First-principles data

Calculations on the etch step (*NH)3SiF + CH3F(g) → (*NH)2SiF2 + *NH(CH3) (CH3F breaking the Si-N back bond; NH in place of three of the site's O neighbours) on hydroxylated (101) surface of α-cristobalite SiO<sub>2</sub> with 4.9 single silanol groups nm⁻² (1.63 nm² surface cell) with r2SCAN+rVV10 (remark: not checked against measurements) yield a ΔE<sub>ads</sub> before reaction (negative if bound) of -0.39 eV and a reaction energy referenced to the separated reactants of -0.62 eV.

With r2SCAN+rVV10, we obtain for the reaction GeH4(g) + Cl* → H* + GeH3Cl(g) (exchange with a surface group; the two bonds swap partners) at a surface Si atom on Cl-covered Si(001)-2×1, strained by +3.0% in its plane (2.51 nm² cell) (remark: not checked against measurements) an adsorption energy of the reactant before it reacts (negative values mean binding) of -0.11 eV, a reaction energy from separated reactants to separated products of 0.27 eV, a product-complex energy relative to the separated reactants (products adsorbed, not yet desorbed) of 0.10 eV and an energy needed to release the adsorbed product into the gas phase of 0.17 eV.